Computed values

At the HSE06 hybrid DFT level, O at the N position (next to 6 Ti) in AlV2Ti2N3 (P6_3/mmc) (5.56% O) shows a density of states within about 0.4 eV of the Fermi level of 0.379 states/eV per atom.
At the GGA-PBEsol level, a neutral missing Pt atom (12-fold site) in CuPt3Sc2Si4 (P-4m2) (40-atom cell) shows a density of states within about 0.4 eV of the Fermi level of 0.450 states/eV per atom.
According to HSE06 hybrid DFT, V8O (P4_2/mnm) has a density of states within about 0.4 eV of the Fermi level of 0.616 states/eV per atom.
According to optB86b-vdW, Zn at the Cr position (site 2 of 3) in Cr2Se3 (P-31c) (1 in 16) has a density of states within about 0.4 eV of the Fermi level of 0.362 states/eV per atom, a net spin moment of the cell of 44.05 μB and a largest spin moment on one atom of 3.021 μB.
According to TM, a neutral Al vacancy in MgPt2Al (I4/mmm) (32-atom cell) has a density of states within about 0.4 eV of the Fermi level of 0.219 states/eV per atom.
At the HISS level, PtK4P2 (R-3m) shows a density of states within about 0.4 eV of the Fermi level of 0.606 states/eV per atom.
At the r2SCAN+SOC level, V substituting for Ti in Ti4CrGa3 (I4/mmm) (1 in 16) shows a density of states within about 0.4 eV of the Fermi level of 0.674 states/eV per atom.
According to MS-PBEl, P substituting for S in Rh3Bi2S2 (I213) (1 in 8) has a density of states within about 0.4 eV of the Fermi level of 0.496 states/eV per atom.